Calculated properties

Na2Ti4Nb4VN11 in R-3m | DFT (LDA) | crystallographic density Dx: 6.16 g cm⁻³ | decomposition energy (negative if stable): 26 meV/atom | N(EF): 0.19 per eV per atom
CNTi2 in No. 166 | DFT-PBEsol | enthalpy of formation: -1.45 eV/atom
Sm2MnScO6 in P21/c | r²SCAN+U | enthalpy of formation: -3.43 eV/atom
MgRe2N4 in Cmm2 | DFT (r2SCAN) | enthalpy of formation: -0.53 eV/atom